DFT results

## intermetallic Hf3Rh [#225]
PBEsol results
bulk modulus B: 143 GPa

## intermetallic Ta2Ru3Al [#65]
PBEsol results
bulk modulus B: 259 GPa